r2SCAN gives Sc4CuZnAl2 (R-3m) a magnitude of the Zn quadrupole coupling constant of 1.43 MHz, a frequency of the uppermost Zn NQR line of 0.428 MHz and an EFG Vzz (Al) of -0.01 ×10²¹ V/m².
r2SCAN gives Rb2IrBr2F4 (I4/mmm) an average Rb Bader charge of 0.90 e, an average Ir Bader charge of 1.74 e, an average Br Bader charge of -0.44 e and an average F Bader charge of -0.66 e.
r2SCAN predicts that Sc3Ir4Ga (R-3m) has a maximum ρλ over the transport axes of 791 ×10⁻¹⁶ Ω m².
r2SCAN gives Mg5Ir2Cu (Pbam) an absorptive part of the interband relative permittivity at 0.5 eV of 141, an absorptive part of the interband relative permittivity at 0.75 eV of 89, an absorptive part of the interband relative permittivity at 1 eV of 49, an absorptive part of the interband relative permittivity at 1.25 eV of 25, an absorptive part of the interband relative permittivity at 1.5 eV of 18 and an absorptive part of the interband relative permittivity at 2 eV of 14.
r2SCAN predicts that Tl3Cu2HgF9 (P-3m1) has a magnetic moment per atom of 0.13 μ_B/atom.
HSE06 gives C12H10Cl3P (C2/c) a theoretical direct gap Eg^dir of 4.60 eV and a theoretical SOC-corrected band gap of 4.53 eV.
HSE06 gives Ag5BiO5 (C2/m) a theoretical SOC-corrected band gap of 0.00 eV.
r2SCAN gives AgSn2 (I4/mcm) a lightness (L*) of 90, an a* coordinate in CIELAB color space of 0.00, a b* value of 1 and a C* (CIELAB color) of 1.
r2SCAN gives CuAl2Se3S (P1) an EFG Vzz (Cu) of -7.59 ×10²¹ V/m², a ηQ(Cu) of 0.27, a magnitude of the Cu quadrupole coupling constant of 40.4 MHz, a frequency of the uppermost Cu NQR line of 20.4 MHz, an EFG Vzz (S) of -6.56 ×10²¹ V/m² and a ηQ(S) of 0.41.
r2SCAN predicts that Au8Al2Bi (C2/m) has an average QTAIM atomic volume of Au of 21.0 Å3, an average QTAIM atomic volume of Al of 6.2 Å3 and an average QTAIM atomic volume of Bi of 22.8 Å3.
r2SCAN gives RhPd3 (Pm-3m) an average QTAIM atomic volume of Rh of 14.9 Å3 and an average QTAIM atomic volume of Pd of 14.7 Å3.
r2SCAN gives TiAgAl (Imma) a formation energy of -0.18 eV per atom.
r2SCAN gives Cu8Si (I4/mmm) a shear modulus of 53.4 GPa, a Young modulus of 145 GPa, a transverse contraction ratio of 0.35, a mass per unit volume of 8.60 g/cm^3, an inverse volume compressibility of 166 GPa and a universal elastic anisotropy index of 2.5.
r2SCAN predicts that Au7InAl2 (I4/mmm) has a σ_abs/V for a small spherical nanoparticle in water at λ = 400–700 nm of 17 μm²/μm³ and a σ_abs/V for a small spherical nanoparticle in water at λ = 700–1350 nm of 1.6 μm²/μm³.
HSE06 gives red copper oxide (I4_1/amd) a theoretical band gap Eg of 1.37 eV. In the lab, Cu2O (phase not stated) shows a band gap of 2.17 eV (yellow series, forbidden transition).
r2SCAN gives Sr2MgAg4Al3 (P-4m2) a bare conduction-electron plasma energy Ep of 5.17 eV, a smallest principal value of unscreened ħω_p of 4.74 eV, a lowest volume plasmon energy Ep of 9.47 eV, a −Re(ε)/Im(ε) at a wavelength of 633 nm of 1.3, a solar absorptance of an opaque sample of 26 % and a luminous transmittance T_lum for a 10 nm thin film of 39 %.
r2SCAN predicts that MgCoSi (P4/nmm) has an average Mg Bader charge of 1.59 e, an average Co Bader charge of -0.76 e and an average Si Bader charge of -0.84 e.
HSE06 predicts that LiPb2PtO6 (P2_1/c) has a theoretical SOC-corrected band gap of 0.00 eV.
r2SCAN gives Rb3CaHg2F9 (P-3m1) an average Rb Bader charge of 0.92 e, an average Ca Bader charge of 1.66 e, an average Hg Bader charge of 1.31 e and an average F Bader charge of -0.78 e.
r2SCAN predicts that Sr3Fe2GaO9 (P-3m1) has an average spin moment per Fe atom including induced moments of 3.49 Bohr magnetons.
r2SCAN gives Sr5Al3F19 (I4/m) an energy above the convex hull of 12 meV/atom, an E_coh per atom of 5.43 eV per atom and a mass per unit volume of 4.14 g/cm^3.
r2SCAN gives Ba3AgTl2 (Cmmm) a 5p-projected electron count per Ba site in the occupied bands of 6.0, an occupied Ba 5p band center relative to the Fermi level of -14.31 eV, a 4d-projected electron count per Ag site in the occupied bands of 9.9, an occupied Ag 4d band center relative to the Fermi level of -4.81 eV, a 6s-projected electron count per Tl site in the occupied bands of 1.7 and an occupied Tl 6s band center relative to the Fermi level of -6.36 eV.
r2SCAN predicts that Nb7Mo5 (Cmmm) (remark: metallic, and in good metals electrons carry most of the heat) has a K/μ of 3.21, a compressional wave velocity of 5.70 km s⁻¹, a transverse wave speed cT of 2.67 km s⁻¹, a mean acoustic wave velocity of 3.01 km s⁻¹, a ΘD of 349 K and a minimum lattice thermal conductivity of 0.93 W m-1 K-1.
r2SCAN gives YAg4 (I4/m) a shear modulus of 27.3 GPa, a Young modulus of 74.3 GPa, a transverse contraction ratio of 0.36, a mass per unit volume of 8.96 g/cm^3, an inverse volume compressibility of 90.2 GPa and a universal elastic anisotropy index of 1.7.